Task: estimate the r²SCAN+rVV10 result for a slab of Pca2_1 Hf0.5Zr0.5O2(111) in contact on both sides with the (111) surface of short-circuited platinum electrodes (6 cation planes thick, ordered alloy, fcc Pt strained to fit the film, abrupt single-domain model, polarization counted from cubic fluorite, with 1/2 O added and 1/2 H added for each outermost cation at its top interface, polarized toward the top interface, at the interface that the polarization points toward) (remark: not checked against measurements; an electrode reconstructed; the film reconstructed here).
Answer: height of the first electrode layer above the film's outermost cations 3.32 angstrom, buckling Δz of the first electrode plane 0.29 angstrom, Bader charge per unit area of the electrode half nearer the interface 0.50 e/nm², average net charge on the film's outermost hydrogen atoms from Bader analysis 0.59 e, average net charge on the film's outermost oxygen atoms from Bader analysis -1.25 e and furthest extent of the film's hydrogen beyond its last cation layer towards the electrode 1.65 angstrom

Task: estimate the r²SCAN+rVV10 result for a hexagonal wurtzite Zn0.67Mg0.33O(0001) slab between the Al-terminated (001) surfaces of two IrAl electrodes shorted together (8 cation planes thick, ordered alloy with zigzag chains of the rarer cation, CsCl-type IrAl strained to fit the film, single domain, at the interface that the polarization points toward) (remark: not checked against measurements; the electrode is strained by up to 6.2%; an interface reacted; the film reconstructed here).
Answer: height of the first electrode layer above the film's outermost cations 2.68 angstrom, buckling Δz of the first electrode plane 0.29 angstrom, Bader charge per unit area of the electrode half nearer the interface 3.80 e/nm², average net charge on the film's outermost oxygen atoms from Bader analysis -1.49 e and furthest extent of the film's oxygen beyond its last cation layer towards the electrode 1.52 angstrom

Q: What does r²SCAN+rVV10 give for a shorted capacitor of polar (Pca21) ZrO2 (001) between Mo(110) electrodes (8 cation planes thick, bcc Mo strained to fit the film, abrupt single-domain model, polarization counted from cubic fluorite, with 1/2 O added for each outermost cation at its top interface, polarized toward the top interface, at the interface that the polarization points toward) (remark: not checked against measurements)?
A: The height of the first electrode layer above the film's outermost cations is 2.71 angstrom, the buckling Δz of the first electrode plane is 0.34 angstrom, the Bader charge per unit area of the electrode half nearer the interface is 3.65 e/nm², the average net charge on the film's outermost oxygen atoms from Bader analysis is -1.26 e and the furthest extent of the film's oxygen beyond its last cation layer towards the electrode is 1.36 angstrom.

Task: estimate the r²SCAN+rVV10 result for an MFM capacitor at V = 0 (film: Pca21 HfO2 (111), both electrodes: Ru (0001)) (6 cation planes thick, hcp Ru strained to fit the film, abrupt single-domain model, polarization counted from cubic fluorite, with 1/2 O added for each outermost cation at its top interface, polarized toward the top interface, at the interface that the polarization points away from) (remark: not checked against measurements).
Answer: height of the first electrode layer above the film's outermost cations 2.91 angstrom, buckling Δz of the first electrode plane 0.15 angstrom, Bader charge per unit area of the electrode half nearer the interface 1.42 e/nm², average net charge on the film's outermost oxygen atoms from Bader analysis -1.24 e and furthest extent of the film's oxygen beyond its last cation layer towards the electrode 1.00 angstrom

Q: What does r²SCAN+rVV10 give for a shorted MFM stack of RuAl(110)/o-Hf0.5Zr0.5O2(001) (Pca21)/RuAl(110) (8 cation planes thick, ordered alloy, CsCl-type RuAl strained to fit the film, abrupt single-domain model, polarization counted from cubic fluorite, with 1/2 N added for each outermost cation at its top interface, polarized away from the top interface, at the interface that the polarization points away from) (remark: not checked against measurements)?
A: The height of the first electrode layer above the film's outermost cations is 2.83 angstrom, the buckling Δz of the first electrode plane is 0.63 angstrom, the Bader charge per unit area of the electrode half nearer the interface is 9.87 e/nm², the average net charge on the film's outermost nitrogen atoms from Bader analysis is -1.66 e, the average net charge on the film's outermost oxygen atoms from Bader analysis is -1.39 e and the furthest extent of the film's nitrogen beyond its last cation layer towards the electrode is 1.75 angstrom.

Task: estimate the r²SCAN+rVV10 result for a shorted capacitor of wurtzite Al0.67Sc0.33N (0001) on Pt(111) and under Nb-ended NbN(111) (8 cation planes thick, ordered alloy with zigzag chains of the rarer cation, fcc Pt and rock-salt NbN strained to fit the film, abrupt single-domain model, polarized toward the top interface, at the interface that the polarization points away from) (remark: not checked against measurements; the top electrode is strained by up to 5.0%).
Answer: height of the first electrode layer above the film's outermost cations 2.54 angstrom, buckling Δz of the first electrode plane 0.41 angstrom, Bader charge per unit area of the electrode half nearer the interface 0.34 e/nm², average net charge on the film's outermost nitrogen atoms from Bader analysis -1.85 e and furthest extent of the film's nitrogen beyond its last cation layer towards the electrode 0.47 angstrom

Q: What does r²SCAN+rVV10 give for a wurtzite-phase Al0.67Sc0.33N(0001) layer between two platinum (111) contacts held at the same potential (8 cation planes thick, ordered alloy with zigzag chains of the rarer cation, fcc Pt strained to fit the film, single domain, with 1/3 F added for each outermost cation at its top interface, polarized toward the top interface, at the interface that the polarization points away from) (remark: not checked against measurements)?
A: The height of the first electrode layer above the film's outermost cations is 2.56 angstrom, the buckling Δz of the first electrode plane is 0.40 angstrom, the Bader charge per unit area of the electrode half nearer the interface is 0.45 e/nm², the average net charge on the film's outermost nitrogen atoms from Bader analysis is -1.84 e and the furthest extent of the film's nitrogen beyond its last cation layer towards the electrode is 0.49 angstrom.

Task: estimate the r²SCAN+rVV10 result for a shorted capacitor of wurtzite Al0.67Sc0.33N (0001) between Ru(0001) electrodes (8 cation planes thick, ordered alloy with zigzag chains of the rarer cation, hcp Ru strained to fit the film, abrupt single-domain model, with 1/3 N removed for each outermost cation at its top interface, polarized toward the top interface, at the interface that the polarization points away from) (remark: not checked against measurements).
Answer: height of the first electrode layer above the film's outermost cations 2.56 angstrom, buckling Δz of the first electrode plane 0.22 angstrom, Bader charge per unit area of the electrode half nearer the interface 1.88 e/nm², average net charge on the film's outermost nitrogen atoms from Bader analysis -1.93 e and furthest extent of the film's nitrogen beyond its last cation layer towards the electrode 0.81 angstrom

Task: estimate the r²SCAN+rVV10 result for a shorted capacitor of polar (Pca21) Hf0.5Zr0.5O2 (111) between Rh(111) electrodes (6 cation planes thick, ordered alloy, fcc Rh strained to fit the film, abrupt single-domain model, polarization counted from cubic fluorite, with 1/2 O removed and 1/2 N added for each outermost cation at its top interface, polarized toward the top interface, at the interface that the polarization points away from) (remark: not checked against measurements).
Answer: height of the first electrode layer above the film's outermost cations 2.86 angstrom, buckling Δz of the first electrode plane 0.13 angstrom, Bader charge per unit area of the electrode half nearer the interface 0.86 e/nm², average net charge on the film's outermost oxygen atoms from Bader analysis -1.23 e and furthest extent of the film's oxygen beyond its last cation layer towards the electrode 0.96 angstrom

Task: estimate the r²SCAN+rVV10 result for a shorted capacitor of polar (Pca21) Hf0.5Zr0.5O2 (111) between Ru(0001) electrodes (6 cation planes thick, ordered alloy, hcp Ru strained to fit the film, abrupt single-domain model, polarization counted from cubic fluorite, with Hf in place of all the outermost cations at its top interface, polarized away from the top interface, at the interface that the polarization points away from) (remark: not checked against measurements).
Answer: height of the first electrode layer above the film's outermost cations 2.89 angstrom, buckling Δz of the first electrode plane 0.15 angstrom, Bader charge per unit area of the electrode half nearer the interface 1.30 e/nm², average net charge on the film's outermost oxygen atoms from Bader analysis -1.24 e and furthest extent of the film's oxygen beyond its last cation layer towards the electrode 0.98 angstrom

Q: What does r²SCAN+rVV10 give for a short-circuited WN(0001)/Zn0.67Mg0.33O(0001)/WN(0001) capacitor with a wurtzite film and N-terminated electrodes (8 cation planes thick, ordered alloy with zigzag chains of the rarer cation, NiAs-type WN strained to fit the film, abrupt single-domain model, at the interface that the polarization points away from) (remark: not checked against measurements; an electrode reconstructed)?
A: The height of the first electrode layer above the film's outermost cations is 2.28 angstrom, the buckling Δz of the first electrode plane is 0.09 angstrom, the Bader charge per unit area of the electrode half nearer the interface is -1.04 e/nm², the average net charge on the film's outermost oxygen atoms from Bader analysis is -1.15 e and the furthest extent of the film's oxygen beyond its last cation layer towards the electrode is 0.83 angstrom.

Task: estimate the r²SCAN+rVV10 result for a slab of Pca2_1 Hf0.5Zr0.5O2(001) in contact on both sides with the (001) surface of short-circuited nickel electrodes (4 cation monolayers, chemically ordered alloy, epitaxially strained fcc Ni, ideal abrupt monodomain, nonpolar reference cubic fluorite, at the interface carrying the negative polarization bound charge) (remark: not checked against measurements).
Answer: height of the first electrode layer above the film's outermost cations 2.78 angstrom, buckling Δz of the first electrode plane 0.35 angstrom, Bader charge per unit area of the electrode half nearer the interface 2.32 e/nm², mean magnetic moment in the electrode's first plane 0.79 μB, average net charge on the film's outermost oxygen atoms from Bader analysis -1.22 e and furthest extent of the film's oxygen beyond its last cation layer towards the electrode 1.30 angstrom

Task: estimate the r²SCAN+rVV10 result for an MFM capacitor at V = 0 (film: Pca21 HfO2 (001), both electrodes: Mo (110)) (8 cation planes thick, bcc Mo strained to fit the film, abrupt single-domain model, polarization counted from cubic fluorite, with 1/2 O added and 1/2 H added for each outermost cation at its top interface, polarized toward the top interface, at the interface that the polarization points toward) (remark: not checked against measurements).
Answer: height of the first electrode layer above the film's outermost cations 2.72 angstrom, buckling Δz of the first electrode plane 0.28 angstrom, Bader charge per unit area of the electrode half nearer the interface 5.00 e/nm², average net charge on the film's outermost hydrogen atoms from Bader analysis -0.47 e, average net charge on the film's outermost oxygen atoms from Bader analysis -1.25 e and furthest extent of the film's hydrogen beyond its last cation layer towards the electrode 1.63 angstrom

Q: What does r²SCAN+rVV10 give for a shorted capacitor of polar (Pca21) ZrO2 (001) between Ti-ended TiN(111) electrodes (8 cation planes thick, rock-salt TiN strained to fit the film, abrupt single-domain model, polarization counted from cubic fluorite, with 1/2 O removed for each outermost cation at its top interface, polarized toward the top interface, at the interface that the polarization points toward) (remark: not checked against measurements; the film reconstructed here)?
A: The height of the first electrode layer above the film's outermost cations is 2.54 angstrom, the buckling Δz of the first electrode plane is 0.15 angstrom, the Bader charge per unit area of the electrode half nearer the interface is 2.86 e/nm², the average net charge on the film's outermost oxygen atoms from Bader analysis is -1.46 e and the furthest extent of the film's oxygen beyond its last cation layer towards the electrode is 1.24 angstrom.

Task: estimate the r²SCAN+rVV10 result for a shorted capacitor of wurtzite Al0.67Sc0.33N (0001) on Pt(111) and under Zr-ended ZrN(111) (8 cation planes thick, ordered alloy with zigzag chains of the rarer cation, fcc Pt and rock-salt ZrN strained to fit the film, abrupt single-domain model, polarized away from the top interface, at the interface that the polarization points toward) (remark: not checked against measurements).
Answer: height of the first electrode layer above the film's outermost cations 2.41 angstrom, buckling Δz of the first electrode plane 0.09 angstrom, Bader charge per unit area of the electrode half nearer the interface -5.39 e/nm², average net charge on the film's outermost nitrogen atoms from Bader analysis -2.19 e and furthest extent of the film's nitrogen beyond its last cation layer towards the electrode -0.49 angstrom

Q: What does r²SCAN+rVV10 give for a tetragonal P4mm PbZr0.5Ti0.5O3(001) slab between two Co-terminated CoAl(001) contacts held at the same potential (17 cation planes thick, ending in (Zr,Ti)O2, ordered alloy, CsCl-type CoAl strained to fit the film, abrupt single-domain model, at the interface that the polarization points away from) (remark: not checked against measurements)?
A: The height of the first electrode layer above the film's outermost cations is 2.18 angstrom, the buckling Δz of the first electrode plane is 0.00 angstrom, the Bader charge per unit area of the electrode half nearer the interface is 2.18 e/nm², the average net charge on the film's outermost oxygen atoms from Bader analysis is -1.21 e and the furthest extent of the film's oxygen beyond its last cation layer towards the electrode is 0.32 angstrom.